Within DFT (PBEsol), an indium-on-cadmium substitution (site 5 of 6) in MgCd₆Se₃Te₄ [R3m, rhombohedral] (substituted fraction x = 1/18) (remark: doubtful: the moment doesn't fit the electron count, so bands are partly filled on this k-mesh) is found to have a net spin moment of the cell of 0.556 μB and a largest spin moment on one atom of 0.112 μB.
Within DFT (PBEsol), a silicon-on-tellurium substitution in TeO₃ (tellurium(VI) oxide) [R3̄c, rhombohedral] (substituted fraction x = 1/8) is found to have a net spin moment of the cell of 1.999 μB and a largest spin moment on one atom of 0.259 μB.
A neutral Cu interstitial in BaAg2CuF8 [I-4] (24-atom cell) was studied in HSE12s, where its net spin moment of the cell equals 1 μB and its largest spin moment on one atom equals 0.876 μB.
Within MVS, a neutral selenium-site vacancy (next to 3 Zr) in LiZrMn₂Se₆ [P3̄m1, trigonal] (30-atom host supercell) (remark: doubtful) is found to have a net spin moment of the cell of 21.97 μB.
A chromium-on-tantalum substitution in M-gadolinium orthotantalate (substituted fraction x = 1/4) was studied in PBEsol+SOC (remark: doubtful), where its net spin moment of the cell equals 28.82 μB, its largest spin moment on one atom equals 6.751 μB and its largest orbital moment on one atom, in size equals 0.015 μB.
A nitrogen-on-oxygen substitution (6-fold site) in RbSr₂BiO₅ [Immm, orthorhombic] (substituted fraction x = 1/20) was studied in r2SCAN meta-GGA, where its net spin moment of the cell equals 1 μB and its largest spin moment on one atom equals 0.737 μB.
Within r2SCAN-L, neutral hydrogen in an interstitial position in BaIrPdO₆ [P312, trigonal] (27-atom host supercell) is found to have a net spin moment of the cell of 8 μB and a largest spin moment on one atom of 1.294 μB.
A palladium-on-tantalum substitution in Ba₂LaTaO₆ [R3̄, rhombohedral] (substituted fraction x = 1/4) was studied in optB86b-vdW, where its net spin moment of the cell equals 0.999 μB and its largest spin moment on one atom equals 0.295 μB.
Within r2SCAN meta-GGA, a neutral zirconium-on-barium antisite defect in Ba₂ZrTiO₆ [Fm3̄m, cubic] (30-atom host supercell) (remark: doubtful: the moment doesn't fit the electron count, so bands are partly filled on this k-mesh) is found to have a net spin moment of the cell of 1.875 μB and a largest spin moment on one atom of 0.612 μB.
A palladium-on-antimony substitution (site 2 of 2) in hexagonal GST147 (substituted fraction x = 1/16) was studied in r2SCAN meta-GGA (remark: doubtful: the moment doesn't fit the electron count, so bands are partly filled on this k-mesh), where its net spin moment of the cell equals 1.213 μB and its largest spin moment on one atom equals 0.434 μB.
Mo substituting for P in CuPN2 [I-42d] (6.25% Mo) was studied in HLE17, where its net spin moment of the cell equals 1 μB.
Y substituting for Ti in Ti3InN [Pm-3m] (1 in 24) was studied in r2SCAN+D3(BJ)-ATM (remark: doubtful: the moment doesn't fit the electron count, so bands are partly filled on this k-mesh), where its net spin moment of the cell equals 3.3 μB and its largest spin moment on one atom equals 0.325 μB.